According to r²SCAN, In4Y5Ca (space group P4/mmm, No. 123) has an avg. Bader vol. (Ca) of 19.9 Å³, an avg. Bader vol. (Y) of 25.0 Å³ and an avg. Bader vol. (In) of 35.7 Å³. At the r²SCAN level, Sc4SnC2Bi (space group P-6m2, No. 187) shows an avg. Bader vol. (Sc) of 11.0 Å³, an avg. Bader vol. (Sn) of 33.4 Å³, an avg. Bader vol. (C) of 18.7 Å³ and an avg. Bader vol. (Bi) of 33.7 Å³.